Formula & Symmetry & Case & Method & Remark & Surface energy per unit area [J m-2] \\
\hline
tetragonal IrV7 (100) & I4/mmm, tetragonal & - & r²SCAN & - & 2.90 \\
tetragonal RhCo5Ta2 (201) & P4/mmm, tetragonal & - & r²SCAN & - & 2.52 \\
monoclinic NbRhCa2O6 (110) & P2_1/c, monoclinic & - & r²SCAN & - & 1.47 \\
delta-Ni2Al3 & P-3m1 & (01-12) surface, no spin & r²SCAN & - & 2.02 \\
orthorhombic thallium(III) arsenate (112) & Cmcm, orthorhombic & - & r2SCAN+rVV10 & - & 0.68 \\
tetragonal DyLaO2Cl2 (001) & P4/nmm, tetragonal & - & r2SCAN+rVV10 & - & 0.38 \\
RbThS2 & R-3m & (0001) surface & r²SCAN & - & 0.43 \\
orthorhombic IrVZr (213) & Amm2, orthorhombic & - & r²SCAN & - & 2.57 \\
monoclinic RuPtP8F24 (11-1) & C2, monoclinic & - & r2SCAN+rVV10 & perhaps lowered by a distortion & 0.09 \\
tetragonal Ba4P2S (001) & I-42d, tetragonal & - & r2SCAN+rVV10 & - & 0.74 \\
orthorhombic TiAlCS2 (010) & Cmcm, orthorhombic & - & GGA-PBEsol & - & 0.02 \\
monoclinic Mg2CaF6 (110) & C2/m, monoclinic & - & r²SCAN & - & 0.59 \\